First-principles data

Task: estimate the HSE06 hybrid DFT result for the niobium–carbon complex (Nb_Hf–C_O) in baddeleyite-type hafnia (charge +2, spin 1/2, on the O site with 3 Hf at a mean 2.08 Å, about C1 symmetry, nucleus: Nb with 6 O at 1.99 to 2.19 Å and 1 C at 2.02 Å, part of the defect, 2.02 Å from the atom with the most spin).
Answer: spin-up minus spin-down electron count in the atom's Voronoi cell 0.078 electrons, s-orbital spin population in the atom's PAW sphere 0.001 electrons, integrated p spin density inside the atomic PAW sphere 0.002 electrons and d contribution to the site's PAW-sphere spin magnetisation 0.069 electrons